At the PBEsol + defect scattering theory level, Al on Ru's site in Ru2Al3 (I4/mmm) (remark: not checked against measurements) shows a Δρ0,avg/c in the dilute limit of 43.6 μΩ cm per at.%.

According to DFT (r2SCAN), an O atom (bonded to 2 In, 1 Ga and 1 Zn; 3.28 Å from the defect) at an O vacancy holding one H (charge +1; as H on metal; the missing O was bonded to 2 In and 1 Ga; nearest metals In at 2.0 Å, Ga at 2.0 Å, In at 2.1 Å, Ga at 3.0 Å and In at 3.5 Å) in amorphous InGaZnO4 of low density (5.24 g/cm³) (remark: not checked against measurements; a learned potential made the glass; without the cell's charged background, about 0.2 eV higher per unit of positive charge; with the core hole its sign may differ) has an initial-state chemical shift of the O 1s binding energy from its mean in the defect-free film of -0.26 eV and an initial-state O 1s core-level binding energy shift relative to the same atom in the defect-free structure of 0.00 eV.

At the DFT (r2SCAN) level, Cuᵢ in TaC (Fm3̄m) (remark: not checked against measurements) shows a heat of solution of Cu from bulk copper of 6.32 eV.

According to r2SCAN+rVV10, H₂O adsorbed on bare Ge(111), with adatoms and rest atoms (2×2) (coverage 0.60 per nm², intact) has a minimum non-bonding separation of adsorbate O from surface Ge of 2.80 Å and a largest adsorption-induced change in O-H bond length of 0.012 Å.

According to DFT (r2SCAN), MgO (Fm3̄m) (in shear on (110) along [001], other stresses relaxed) has a relative volume change at 21% shear strain of 0.4 %, a relative volume change at 24.5% shear strain of 0.6 % and a relative volume change at 28% shear strain of 1.1 %.

At the DFT (r2SCAN) level, Hᵢ-Zn_In in bixbyite In₂O₃ (Ia3̄) (charge 0, C1 symmetry, atom: the defect's H, with 1 O as neighbours) shows a H···O distance to the nearest acceptor that the O–H bond points toward of 1.63 Å, a donor–acceptor distance d(O···O) for the closest acceptor faced by O–H of 2.61 Å and an O-H···O angle to the nearest acceptor that the O-H bond points toward of 164 deg.

At the PBE0-D4//rev-vdW-DF2 level, the sublimation Al2(C4H7O3)2(Me)4(s) → Al2(C4H7O3)2(Me)4(g) (C4H7O3 has SMILES COC(=O)C(C)[O-]) (molecular crystal, space group P21/c, 2 formula units per primitive cell, hypothetical packing copied from the Ga analogue) (remark: the same calculation in rev-vdW-DF2 missed its lab check on differences between like compounds) shows an electronic sublimation energy (no vibrational corrections) of 130.1 kJ/mol, a solid-to-gas enthalpy change at 298 K of 123.2 kJ/mol and a D4 contribution to ΔE_sub (static) of 124.1 kJ/mol.

At the PBE0-D3(BJ)//ωB97X-D3(BJ) level, the gas-phase dissociation SiCl3(NMe2) → SiCl3 + NMe2 (remark: not checked against measurements) shows a BDE(0 K) of 3.94 eV.

According to PBE0-D3(BJ)/SMD//B3LYP-D4, the H₃PO₄-induced splitting of the Si–N bond in a water-solvated silicon nitride cluster (Si(OH)₃-NHSi(OH)₃) (3 further explicit waters, etchant at 1 mol/L, associative path) (remark: this method missed its lab check; ωB97M-V's Si-N barriers are far below those from measured etch rates) has a ΔG‡ at 25 °C (maximum rise in G from the reactants or any prior minimum) of 34.1 kJ/mol and a log10 of the pseudo-first-order Eyring rate constant per bond in s⁻¹ at 25 °C and 1 mol/L etchant of 6.8.

At the HSE06 on r2SCAN geometries level, a Zn atom (bonded to 4 O at 1.85 to 2.13 Å) in a-InGaZnO (In:Ga:Zn = 2:2:1) (defect-free, quenched sample 6) (remark: such values missed their lab check; a learned potential made the glass) shows a ⁶⁷Zn quadrupole coupling constant (C_Q) of -32.8 MHz.

At the rev-vdW-DF2 level, C₂H₆* → 2 CH₃* on Hf/N-terminated HfN(100) (remark: not checked against measurements; the program warned about an electronic state) shows a reaction energy at infinite separation of the adsorbed species of -0.46 eV.

At the r2SCAN+rVV10//PBE0-D3(BJ) level, the gas-phase reaction WH2Cp2 → WH2Cp + Cp (remark: not checked against measurements; a ground state's spin is unsure) shows a heat of reaction, ΔH, at 298 K of 517.5 kJ/mol.

According to ωB97M-V//r2SCAN+rVV10, an inhibitor layer of bis(dimethylamino)dimethylsilane (bound by SiMe2(NMe2)2 + H* → SiC4H12N* + C2H7N) on amorphous Al₂O₃ with 7.2 OH per 100 Å² of surface (1.11 nm² cell) (remark: r2SCAN+rVV10 missed its lab check on layers' densities and losses; one patch of a glass that a learned potential made; the slab has a lower form) has a reaction energy per additional molecule on increasing the coverage from 0 to 0.9 nm⁻² of -1.37 eV.

At the DFT (r2SCAN) level, Iᵢ in CuAl₂ (I4/mcm) (most stable site, I next to 8 Al and 4 Cu, host Al displaced off the lattice sites) shows a Bader charge on I of -1.18 e and an iodine atomic volume V from Bader partitioning of 28.1 Å^3.

According to HSE06-D3(BJ)//r2SCAN+rVV10, HfCl4 adsorbed on a full inhibitor layer of trimethoxy(propyl)silane (bound by Si(nPr)(OMe)3 + H* → SiC5H13O2* + CH4O; 1.6 per nm²) on amorphous Ta₂O₅ with 4.7 OH per 100 Å² of surface (1.27 nm² cell) (remark: not checked against measurements; one patch of a glass that a learned potential made; the slab has a lower form) has an E_ads of the molecule (negative = bound) of -1.64 eV.

According to ωB97X-D3(BJ), gaseous GeMe3F⁺ (doublet, cation of: fluorotrimethylgermane) has a highest Hirshfeld spin population on one methyl ligand of 0.68 and a F Hirshfeld spin population of 0.04.

At the harmonic transition-state theory on rev-vdW-DF2 level, the elementary step cyclo[CH(SiH)CHCHCHCH]* → cyclo[CH(Si)CHCHCHCH]* + H* over Si-terminated IrSi(011) (lattice parameters b < a < c) (remark: this method missed its lab check on barriers) shows a log10 of the forward rate constant in s⁻¹ at 200 °C of 10.5, a log10 of the forward rate constant in s⁻¹ at 300 °C of 11.0, a log10 of the forward rate constant in s⁻¹ at 400 °C of 11.4 and a log10 kb (s⁻¹ per site, unit coverages) at 300 °C of 12.1.

At the PBE0-D3(BJ)//ωB97X-D3(BJ) level, the gas-phase ion-pair formation e⁻ + RhCp(CNMe) → RhCp⁺ + CNMe⁻ (as loosely held pieces) + e⁻ (CNMe: methyl isocyanide) (remark: not checked against measurements; a ground state's spin is unsure) shows a thermodynamic threshold energy at 0 K of 8.85 eV.

At the r2SCAN-D4/SMD//B3LYP-D4 level, the aqueous-phase scission of the Si-C linkage by F⁻ in the Si(OSiH₃)₂(OH)-CH₃ cluster representing a low-κ organosilicate dielectric (3 further explicit waters, etchant at 1 mol/L, associative path) (remark: this method missed its lab check; the change with temperature is unreliable) shows a log10 of the pseudo-first-order Eyring rate constant per bond in s⁻¹ at 80 °C and 1 mol/L etchant of -12.3.

At the RPBE//rev-vdW-DF2 level, the reaction Mo(CH2CHCH2)Cp(CO)2* → Mo(CH2CHCH2)(CO)2* + (Cp)* on Mo(110) precovered with 4.6 NH per nm² (1.75 nm² cell) (remark: a lower path may have been missed; only an estimate, as no saddle converged; DFT didn't follow the whole path) shows a forward barrier Ea,fwd, referenced to the adsorbed reactant of 2.42 eV and a TS energy vs. gas-phase reactant of 0.68 eV.

According to DFT (r2SCAN), Ca_Ga-C_O in β-Ga₂O₃ (charge 0, at a 6-fold site of Ga and a 3-fold site of O, C1 symmetry, atom: the defect's C, with 1 O, 2 Ga and 1 Ca as neighbours) has a single-atom spring constant k_max along the stiffest direction with all other atoms clamped of 29.9 eV/Å², an on-site force constant along the intermediate principal axis (all other atoms fixed) of 24.5 eV/Å² and an on-site force constant along the softest direction (all other atoms fixed) of 8.22 eV/Å².

At the LAK on r2SCAN geometries level, an H atom (neighbours Ga at 1.53 Å (which has 3 O); nearest O at 2.43 and 2.61 Å) at interstitial H (charge -1; as H on metal; nearest metals Ga at 1.5 Å, Ga at 2.5 Å, In at 2.5 Å, Ga at 3.0 Å and Ga at 3.2 Å) in amorphous In-Ga mixed oxide with a molar In-to-Ga ratio of 1:5 (remark: such values missed their lab check, which had only other elements; a learned potential made the glass; usually not the lowest form at this charge; includes a lasting rearrangement of the glass) shows a C_Q (e²qQ/h) of ²H of 0.089 MHz and an electric field gradient asymmetry parameter of 0.05.

According to r2SCAN ΔSCF on r2SCAN+rVV10 geometries, an O atom (bonded to C, and to Hf of the surface) of intact adsorbed CF3COOH on hydroxylated monoclinic HfO2(-111), with 2.3 terminal OH and 2.3 bridging OH per nm² (coverage 0.76 per nm²) (remark: not checked against measurements; at best metastable, as a reacted form is lower; a bond of the surface opens) has an EB(O 1s) − EB(O 1s, O bonded to C in CF₃COOH gas) of -3.15 eV, an initial-state contribution to the oxygen 1s chemical shift from oxygen bonded to carbon in CF₃COOH vapour of -1.22 eV and a final-state relaxation contribution to the O 1s chemical shift from oxygen bonded to carbon in the free CF₃COOH molecule of -1.93 eV.

At the scalar-relativistic r2SCAN level, a free pair of neutral beryllium and lead atoms (lowest electronic state found, positive if the Pb end is positive) shows a dipole moment at a separation of 1.6 Å of 0.02 D, a dipole moment at a separation of 1.8 Å of -0.42 D, a dipole moment at a separation of 2 Å of -0.65 D and a dipole moment at a separation of 2.2 Å of -0.71 D.